Simulation summary

* interface of In$_{0.25}$Ga$_{0.75}$As$_{0.1875}$Sb$_{0.8125}$ with AlGaSb (Al content 75%) on GaSb(001): HSE06 with spin–orbit coupling ΔE$_{c}$ (Al$_{0.75}$Ga$_{0.25}$Sb relative to In$_{0.25}$Ga$_{0.75}$As$_{0.1875}$Sb$_{0.8125}$) 0.740 eV, ΔE$_{v}$ (In$_{0.25}$Ga$_{0.75}$As$_{0.1875}$Sb$_{0.8125}$ relative to Al$_{0.75}$Ga$_{0.25}$Sb) 0.275 eV, calculated energy gap of In$_{0.25}$Ga$_{0.75}$As$_{0.1875}$Sb$_{0.8125}$ 0.335 eV, calculated energy gap of Al$_{0.75}$Ga$_{0.25}$Sb 1.35 eV